Crystal; Case; Functional; Remark; Result
amorphous In-Zn oxide (In:Zn = 1:1); "In atom (bonded to 6 O; 2.96 Å from the defect) at interstitial H (charge -1; as a hydroxyl; nearest metals Zn at 2.7 Å, In at 2.7 Å, In at 2.8 Å, Zn at 2.8 Å and In at 3.0 Å)"; LAK on r2SCAN geometries; "such values missed their lab check, which had only other elements; a learned potential made the glass; it may ionize in a larger cell; metals trap two of the electrons, and in HSE06 such forms are almost never as stable as charge +1; includes a lasting rearrangement of the glass"; ¹¹⁵In NMR quadrupolar coupling parameter C_Q -260 MHz
amorphous ternary oxide containing indium and zinc in a mole ratio of 1 to 2; "In atom (with a share of the trapped electrons; neighbours O at 2.20, 2.21 and 2.23 Å; H at 2.44 Å; nearest metal In at 2.96 Å; 1.91 Å from the defect) at an O vacancy holding one H (charge -1; as H on metal; the missing O was bonded to 4 In; nearest metals In at 1.9 Å, In at 2.2 Å, In at 2.3 Å, In at 2.7 Å and Zn at 2.9 Å)"; LAK on r2SCAN geometries; "such values missed their lab check, which had only other elements; a learned potential made the glass; it may ionize in a larger cell; metals trap two of the electrons, and in HSE06 such forms are almost never as stable as charge +1"; "¹¹⁵In NMR quadrupolar coupling parameter C_Q 285 MHz; EFG asymmetry parameter η 0.89"
amorphous phase of InGaZnO₄ (270 K/ps quench); "In atom (bonded to 6 O; to 5 O without the defect; 3.02 Å from the defect) at interstitial H (charge -1; as a hydroxyl; nearest metals Zn at 2.5 Å, In at 2.7 Å, Ga at 2.9 Å, In at 3.0 Å and In at 3.0 Å)"; LAK on r2SCAN geometries; "such values missed their lab check, which had only other elements; a learned potential made the glass; it may ionize in a larger cell; metals trap two of the electrons, and in HSE06 such forms are almost never as stable as charge +1; the sign means little, as η is near 1"; ¹¹⁵In NMR quadrupolar coupling parameter C_Q 243 MHz
a-InGaZnO (In:Ga:Zn = 2:1:1); "In atom (with a share of the trapped electrons; neighbours O at 2.15, 2.20 and 2.36 Å; nearest metal Ga at 2.71 Å; 1.49 Å from the defect) at an O vacancy (charge 0; the missing O was bonded to 1 In and 2 Ga; nearest metals In at 1.5 Å, Ga at 1.7 Å, Ga at 2.8 Å, Zn at 3.2 Å and Zn at 3.3 Å)"; LAK on r2SCAN geometries; "such values missed their lab check, which had only other elements; a learned potential made the glass"; "¹¹⁵In NMR quadrupolar coupling parameter C_Q -412 MHz; EFG asymmetry parameter η 0.38"
a-InGaZnO (In:Ga:Zn = 3:1:1); "In atom (bonded to 5 O; to 6 O without the defect; 2.56 Å from the defect) at an O vacancy (charge +2; the missing O was bonded to 4 In; nearest metals In at 2.3 Å, In at 2.4 Å, In at 2.5 Å, In at 2.6 Å and In at 3.6 Å)"; DFT-r2SCAN; "such values missed their lab check, which had only other elements; a learned potential made the glass"; "¹¹⁵In NMR quadrupolar coupling parameter C_Q -221 MHz; EFG asymmetry parameter η 0.23"
a-InGaZnO (In:Ga:Zn = 1:3:2); "In atom (bonded to 5 O; 3.40 Å from the defect) at an O vacancy holding two H (charge 0; as two H on metals; the missing O was bonded to 2 In, 1 Ga and 1 Zn; nearest metals In at 1.6 Å, Ga at 1.8 Å, Zn at 2.7 Å, In at 3.3 Å and Ga at 3.8 Å)"; LAK on r2SCAN geometries; "such values missed their lab check, which had only other elements; a learned potential made the glass; the structure isn't a minimum in HSE06; includes a lasting rearrangement of the glass"; ¹¹⁵In NMR quadrupolar coupling parameter C_Q -212 MHz
a-InGaZnO (In:Ga:Zn = 1:1:2); "In atom (bonded to 4 O; to 5 O without the defect; 2.63 Å from the defect) at an O vacancy holding one H (charge +1; as H on metal; the missing O was bonded to 3 In and 1 Zn; nearest metals Zn at 1.9 Å, In at 2.2 Å, In at 2.3 Å, In at 2.7 Å and Zn at 3.6 Å)"; DFT-r2SCAN; "such values missed their lab check, which had only other elements; a learned potential made the glass; includes a lasting rearrangement of the glass"; "¹¹⁵In NMR quadrupolar coupling parameter C_Q -354 MHz; EFG asymmetry parameter η 0.77"
amorphous In-Zn oxide (In:Zn = 5:1); In atom (bonded to 6 O at 2.13 to 2.32 Å) (the lower in coupling of 2 such), defect-free, quenched sample 1; LAK on r2SCAN geometries; "such values missed their lab check, which had only other elements; a learned potential made the glass"; ¹¹⁵In NMR quadrupolar coupling parameter C_Q -163 MHz
a-InGaZnO (In:Ga:Zn = 5:1:3); In atom (bonded to 6 O at 2.13 to 2.32 Å), melt-quench model no. 4, without defects; HSE06 on r2SCAN geometries; "such values missed their lab check, which had only other elements; a learned potential made the glass"; ¹¹⁵In NMR quadrupolar coupling parameter C_Q 120 MHz
amorphous In-Zn oxide (In:Zn = 1:3); "In atom (bonded to 5 O and 1 H; to 6 O without the defect; 1.87 Å from the defect) at an O vacancy holding one H (charge +1; as H on metal; the missing O was bonded to 3 In and 1 Zn; nearest metals Zn at 2.0 Å, In at 2.1 Å, In at 2.2 Å, In at 2.7 Å and Zn at 2.8 Å)"; HSE06 on r2SCAN geometries; "such values missed their lab check, which had only other elements; a learned potential made the glass"; ¹¹⁵In NMR quadrupolar coupling parameter C_Q -223 MHz
amorphous In-Ga oxide (In:Ga = 1:1); "In atom (bonded to 6 O; 3.45 Å from the defect) at interstitial H (charge +1; as a hydroxyl; nearest metals In at 2.6 Å, Ga at 2.8 Å, In at 2.8 Å, Ga at 3.0 Å and Ga at 3.0 Å)"; DFT-r2SCAN; "such values missed their lab check, which had only other elements; a learned potential made the glass"; "¹¹⁵In NMR quadrupolar coupling parameter C_Q -259 MHz; EFG asymmetry parameter η 0.53"
amorphous form of In₂O₃; "In atom (bonded to 5 O; 3.65 Å from the defect) at an O vacancy (charge +2; the missing O was bonded to 3 In; nearest metals In at 2.1 Å, In at 2.1 Å, In at 2.3 Å, In at 3.5 Å and In at 3.6 Å)"; LAK on r2SCAN geometries; "such values missed their lab check, which had only other elements; a learned potential made the glass; includes a lasting rearrangement of the glass"; ¹¹⁵In NMR quadrupolar coupling parameter C_Q -261 MHz
a-InGaZnO (In:Ga:Zn = 3:1:2); "In atom (bonded to 6 O; 3.56 Å from the defect) at an O vacancy holding one H (charge +1; as H on metal; the missing O was bonded to 2 In, 1 Ga and 1 Zn; nearest metals Zn at 2.0 Å, In at 2.1 Å, Ga at 2.3 Å, In at 2.5 Å and Zn at 3.2 Å)"; LAK on r2SCAN geometries; "such values missed their lab check, which had only other elements; a learned potential made the glass"; ¹¹⁵In NMR quadrupolar coupling parameter C_Q -111 MHz
a-InGaZnO (In:Ga:Zn = 1:1:4); In atom (bonded to 5 O at 2.04 to 2.19 Å), melt-quench model no. 3, without defects; DFT-r2SCAN; "such values missed their lab check, which had only other elements; a learned potential made the glass"; "¹¹⁵In NMR quadrupolar coupling parameter C_Q 254 MHz; EFG asymmetry parameter η 0.56"
amorphous In-Ga-Zn oxide (In:Ga:Zn = 3:2:1); "In atom (bonded to 6 O; 2.67 Å from the defect) at interstitial H (charge -1; as a hydroxyl; nearest metals Zn at 2.5 Å, Ga at 2.5 Å, In at 2.7 Å, In at 2.8 Å and Ga at 3.0 Å)"; DFT-r2SCAN; "such values missed their lab check, which had only other elements; a learned potential made the glass; metals trap two of the electrons, and in HSE06 such forms are almost never as stable as charge +1"; "¹¹⁵In NMR quadrupolar coupling parameter C_Q 132 MHz; EFG asymmetry parameter η 0.73"
a-InGaZnO (In:Ga:Zn = 4:1:1); In atom (bonded to 6 O at 2.12 to 2.26 Å), melt-quench model no. 3, without defects; HSE06 on r2SCAN geometries; "such values missed their lab check, which had only other elements; a learned potential made the glass; the sign means little, as η is near 1"; ¹¹⁵In NMR quadrupolar coupling parameter C_Q 121 MHz